Calculated properties

When Mo3S2Te4 (P3m1) (under 1.5 GPa pressure) is calculated with r2SCAN+D3(BJ), the volume strain εV is -3.500 %.